HSE06 hybrid DFT gives the neutral point defect V_Ta (14-fold site) in intermetallic Ta₈Ir [No. 139] (Ta-rich environment, 27 atoms per supercell) (remark: doubtful: it includes the strain energy of another functional's geometry) an energy of formation of 4.0 eV. HSE06 hybrid DFT gives a neutral Pd-on-Bi antisite (4-fold site) in Sr2Pd4GeBi3 [P-4m2] (30-atom cell, from the pure elements) (remark: doubtful: it includes the strain energy of another functional's geometry) an energy of formation of 0.4 eV. GGA-PBEsol gives the neutral point defect P_Cu in yttrium copper phosphide YCu₄P₂ [No. 136] (28-atom supercell, elemental reference states) an energy of formation of 1.5 eV. GGA-PBEsol predicts that a neutral Ca vacancy (site 1 of 2) in Ca4HfNb3N8 [R-3m] (32-atom cell, from the pure elements) has an energy of formation of 3.0 eV. GGA-PBEsol gives the neutral point defect Xeᵢ in Cu₂Li₂TeO₆ [No. 12] (33-atom supercell, elemental reference states) an energy of formation of 5.4 eV. HSE06 hybrid DFT predicts that a neutral V vacancy in VPd5Au2 [I4/mmm] (32-atom cell, from the pure elements) (remark: doubtful: it includes the strain energy of another functional's geometry) has an energy of formation of 2.2 eV. PET-OMat-S+D3(BJ) (machine-learned potential) predicts that the neutral point defect V_Ga (site 2 of 2) in indium gallium arsenide In₅Ga₂As₇ [No. 160] (42-atom supercell, elemental reference states) has an energy of formation of 3.0 eV. HSE06 hybrid DFT gives the neutral point defect V_H in rubidium gallium bismuth hydride RbGaBiH [No. 156] (36-atom supercell, elemental reference states) (remark: doubtful: it includes the strain energy of another functional's geometry) an energy of formation of 0.8 eV. PET-OMat-S (machine-learned potential) gives the neutral point defect V_Zr in a sheet of zirconium telluride ZrTe (Zr-rich environment, 36 atoms per supercell) an energy of formation of 1.0 eV. PBEsol+D3(BJ) predicts that the neutral point defect V_Zn (site 1 of 4) in ZnCdSeTe [No. 1] (32-atom supercell, elemental reference states) (remark: doubtful: it includes the strain energy of another functional's geometry) has an energy of formation of 2.3 eV. DFT-LDA gives the neutral point defect V_Te in zirconium telluride Zr₃Te₂ [No. 139] (Zr-rich environment, 25 atoms per supercell) (remark: doubtful: it includes the strain energy of another functional's geometry) an energy of formation of 1.7 eV. r2SCAN meta-GGA predicts that the neutral point defect Zr_Mg in lithium magnesium zirconium selenide Li₂MgZrSe₄ [No. 10] (32-atom supercell, elemental reference states) has an energy of formation of -0.3 eV. HSE06 hybrid DFT predicts that the neutral point defect Ti_Cr (site 1 of 2) in nickel chromium titanium oxide NiCr₂TiO₆ [No. 146] (40-atom supercell, elemental reference states) (remark: doubtful: it includes the strain energy of another functional's geometry) has an energy of formation of -1.6 eV. DFT-LDA gives a neutral As-on-Sb antisite (next to 4 Al) in InAl3AsSb3 [Pm] (32-atom cell, from the pure elements) (remark: doubtful: it includes the strain energy of another functional's geometry) an energy of formation of -0.1 eV. PET-OMAD-S (machine-learned potential) gives the neutral point defect V_Si (site 3 of 6) in Sn₂Si₆C₇Ge [No. 8] (32-atom supercell, elemental reference states) (remark: doubtful: the cell, or its vacuum, may be too small for this result) an energy of formation of 4.4 eV. GGA-PBEsol predicts that the neutral point defect V_Ni (next to 6 Al and 2 Ti) in intermetallic TiCoNi₄Al₄ [No. 1] (30-atom supercell, elemental reference states) has an energy of formation of 1.4 eV.